Task: estimate the r2SCAN meta-GGA result for a Ga vacancy near the interface between Al$_2$SiO$_5$ and GaN(0001) (depth 4.1 Å in GaN, interface 2 = N-polar (000$\bar{1}$) GaN meeting Al$_2$SiO$_5$, 4 N nearest neighbours) (remark: one site in one model; the defect moves or rebonds away from this site; includes a wider rearrangement of the stack; not converged with the cell's size; an unsure charge correction; the same calculation in HSE06 missed its lab check).
Answer: effective correlation energy U (charge +3) 0.48 eV

Q: What does TASK give for near-interface O interstitial in SiO$_2$/Si(111) (amorphous SiO$_2$ layer, 5.6 Å away from interface 2, bonded to 2 silicon atom(s) when the charge is 0 and 2 when it is -2) (remark: one site in one model; the defect moves or rebonds away from this site; its depth differs with its charge; the same calculation in HSE06 missed its lab check)?
A: The effective correlation energy U (charge -1) is 0.07 eV.